LDA gives a Mn substitutional on Ru (Mn_Ru) (site 3 of 3) in Ru₅NiAl₆ (P4/mmm) (1/20 substitution) (remark: doubtful: it includes the strain energy of another functional's geometry) a substitution energy of 1.04 eV.

MACE-MPA-0 (machine-learned potential) gives a neutral vacant Fe site (Va_Fe) (site 2 of 3) in ScFeAl (Amm2) (vs. pure elements, 36 atoms/cell) an energy of formation of 1.29 eV.

PET-OMAD-S (machine-learned potential) gives HfTa₄C₃N (Cm) a bulk elastic modulus of 250 GPa.

r²SCAN gives Ni2In3Au5Ag2 (Imm2) a mass density of 13.34 g/cc, an average nearest-neighbor distance of 2.785 Å, a cell length a of 4.135 Å, a b of 4.143 Å, a c-axis lattice parameter of 24.15 Å and an avg. distance from Au to its 12 NNs of 2.913 Å.

MACE-MPA-0 (machine-learned potential) gives Mn5Fe7Co2Ge2 (Pm) a polycrystalline shear wave velocity of 2.703 km/s and a Θ_D (elastic) of 395.3 K.

GGA-PBEsol gives the (11-20) surface of HfTiN2 (R-3m) (6.2 Å film) a specific surface energy of 3.03 J/m2.

HSE06 gives the (101) facet of Sr₄SnP (P4/mmm) (film 17.4 angstroms in thickness) (remark: doubtful: it includes the strain energy of another functional's geometry) a specific surface energy of 0.41 J/m2.

r²SCAN predicts that Sr3Mg2As4 (C2/m) has a calculated E_gap of 0.00 eV.